Calculated properties

Crystal	Case	Method	Remark	Result
a-Al₂O₃ (7.2 OH/nm²)	reaction [C6H6N]* + Mo(PhEt)2 → [C6H6N]Mo(PhEt)* + PhEt (Mo(PhEt)2 = bis(ethylbenzene)molybdenum) at a full inhibitor layer of aniline (bound by aniline + OH* → C6H6N* + H2O; 4.5 per nm²), surface cell area 1.11 nm², p = 10 Pa	transition-state theory on r2SCAN+rVV10	not checked against measurements; from a constrained structure, not a true saddle; one patch of a glass that a learned potential made; the slab has a lower form; with estimated vibrations	base-10 logarithm of the reverse rate coefficient in s⁻¹ at 250 °C -7.5; log10 γ (γ = reaction probability per collision) at 250 °C -41.4
bare Cu(111)	reaction Hf(OtBu)4 → Hf(OtBu)3* + OtBu* (Hf(OtBu)4 = tetrakis(tert-butoxo)hafnium) at a full inhibitor layer of acetylacetone (enol) (bound by Hacac → C5H7O2* + ½ H2; 2.7 per nm²), less one molecule per cell,, 1.48 nm² cell, gas at 10 Pa	transition-state theory on r2SCAN+rVV10	not checked against measurements; a product has no bond to the surface, and might desorb; an unconfirmed saddle; includes a rearrangement of the surface; the inhibitors move aside, over an unknown barrier; with estimated vibrations	base-10 logarithm of the reverse rate coefficient in s⁻¹ at 250 °C -4.0
bare Ru(0001)	reaction Si(nPr)Cl3 → SiC3H7Cl* + Cl* + Cl* (in which further bonds part too; Si(nPr)Cl3 = trichloro(propyl)silane), 1.01 nm² cell, gas at 10 Pa	transition-state theory on r2SCAN+rVV10	this method missed its lab check on sticking probabilities; other bonds change too	base-10 logarithm of the reverse rate coefficient in s⁻¹ at 250 °C -19.4
bare W(110)	reaction [C4H7O]* + HfI4 → I* + [C4H7O]HfI3* at a full inhibitor layer of butanal (bound by butanal → C4H7O* + ½ H2; 4.0 per nm²), 1.48 nm² cell, gas at 10 Pa	transition-state theory on r2SCAN+rVV10	not checked against measurements; a product has no bond to the surface, and might desorb; from a constrained structure, not a true saddle; the top may be a constrained point on the way into the layer; with estimated vibrations	base-10 logarithm of the reverse rate coefficient in s⁻¹ at 250 °C 4.9
a-HfO₂ (6.7 OH/nm²)	reaction O-H* + HfCp(NMe2)3 → O-Hf(C5H5)(NMe2)2* + HNMe2 (HfCp(NMe2)3 = (cyclopentadienyl)tris(dimethylamido)hafnium) at a full inhibitor layer of CF3COOH (bound by CF3COOH + OH* → C2O2F3* + H2O; 4.2 per nm²), surface cell area 1.19 nm², p = 10 Pa	transition-state theory on HSE06-D3(BJ)//r2SCAN+rVV10	not checked against measurements; a surface atom is drawn up, over an unknown barrier; an unconfirmed saddle; one patch of a glass that a learned potential made; with estimated vibrations	base-10 logarithm of the reverse rate coefficient in s⁻¹ at 250 °C 5.1
bare TiN(100)	reaction [C6H6N]* + WCl5 → Cl* + [C6H6N]WCl4 at a full inhibitor layer of aniline (bound by aniline → C6H6N* + ½ H2; 4.5 per nm²), 1.78 nm² cell, gas at 10 Pa	transition-state theory on r2SCAN+rVV10	not checked against measurements; an inhibitor lifts off the surface, over an unknown barrier; from a constrained structure, not a true saddle; in the adsorbed product the ligand only bridges to the surface; with estimated vibrations	base-10 logarithm of the reverse rate coefficient in s⁻¹ at 400 °C 11.9
a-SiO₂ (4.1 OH/nm²)	reaction OH* + imidazole → N2C3H3* + H2O, surface cell area 1.45 nm², p = 10 Pa	transition-state theory on HSE06-D3(BJ)//r2SCAN+rVV10	r2SCAN+rVV10 missed its lab check on sticking probabilities; one patch of a glass that a learned potential made; the reference surface relaxed to a lower form; the slab has a lower form	base-10 logarithm of the reverse rate coefficient in s⁻¹ at 250 °C 8.7; log10 γ (γ = reaction probability per collision) at 250 °C -13.6
clean (110) surface of molybdenum	reaction Mo(CO)6 → Mo(CO)5* + CO* at a full inhibitor layer of 1,3-dimethylimidazol-2-ylidene (bound by IMe → C5H7N2* + ½ H2; 2.6 per nm²), less one molecule per cell,, surface cell area 1.54 nm², p = 10 Pa	transition-state theory on rev-vdW-DF2//r2SCAN+rVV10	not checked against measurements; from a constrained structure, not a true saddle; with estimated vibrations	base-10 logarithm of the reverse rate coefficient in s⁻¹ at 250 °C 9.5; log10 γ (γ = reaction probability per collision) at 250 °C 0.0